r²SCAN predicts that RbMg2BO3Br2 (R32, #155) has a density of 2.693 g/cm³, a mean distance to the nearest neighbour of 1.983 Å, a lattice constant a of 4.976 Å, a lattice constant c of 30.42 Å and a mean distance from the Mg site to its 3 nearest neighbours of 1.953 Å.